{"formula": "cubic U-Au-Sn compound U3Au3Sn4", "sg": "I-43d", "case": "face: (1 0 0)", "xc": "r²SCAN, with faces that PET-OMat relaxed and DFT didn't", "formation energy ΔE_f of a 5 nm nanocrystal, based on slabs optimized with a machine-learning force field alone [eV/atom]": -0.232}